Calculated properties

ReWS2Se2, sheet; PBEsol (remark: doubtful); E_vac − EF: 4.64 eV
TiSnS2Se2, sheet; PBEsol; E_vac − EF: 5.92 eV
MoReS4, sheet; PBEsol; E_vac − EF: 4.51 eV
NiO, sheet, in-plane uniaxial ε = +1.2%, ⊥ shortest lattice translation; RPBE; E_vac − EF: 4.44 eV
TaS2, sheet; r2SCAN; E_vac − EF: 5.09 eV
PtTa2S4Se2, sheet; PBE (remark: doubtful); E_vac − EF: 5.22 eV
FeCl2, sheet; revPBE; E_vac − EF: 5.22 eV
VPbPCl, sheet, fixed TaPbPCl cell; PBE (remark: doubtful); E_vac − EF: 3.91 eV
SnHgTeSe, sheet, in-plane uniaxial ε = -0.75%, ⊥ shortest lattice translation; LDA (remark: doubtful); E_vac − EF: 4.94 eV
CuC2N2S2, sheet; LDA; E_vac − EF: 5.70 eV
NbMoSe2Te2, sheet; PBEsol (remark: doubtful); E_vac − EF: 4.97 eV
TiSSe, sheet; HSE06 (remark: doubtful: this k-mesh is coarse for a metal); E_vac − EF: 5.16 eV
FeSe, sheet; SCAN (remark: doubtful); E_vac − EF: 4.44 eV
HfTaSe4, sheet; PBEsol+SOC; E_vac − EF: 4.91 eV
TiF3, sheet; WC; E_vac − EF: 4.68 eV
RuFeBr6, sheet, +1.6% biaxial strain in its plane; PBE (remark: doubtful); E_vac − EF: 5.84 eV
Cu3GeSe4, sheet; LDA (remark: doubtful); E_vac − EF: 5.16 eV
FeBr2, sheet, in-plane εxx = εyy = +2%; LDA; E_vac − EF: 5.30 eV
TiSnS3Se, sheet, +1% biaxial strain in its plane; PBEsol+SOC (remark: doubtful); E_vac − EF: 5.92 eV
NbTe2, sheet; r2SCAN+rVV10; E_vac − EF: 5.18 eV
TiSe2, sheet; HSE06 (remark: doubtful: this k-mesh is coarse for a metal); E_vac − EF: 5.12 eV
PdBr2, sheet, fixed NiBr2 cell; r2SCAN; E_vac − EF: 5.51 eV
MoTe2, sheet, in-plane uniaxial ε = -0.75%, ⊥ shortest lattice translation; PBE; E_vac − EF: 4.52 eV
LuLaTe6, sheet, in-plane εxx = εyy = +0.75%; vdW-DF-C09; E_vac − EF: 5.25 eV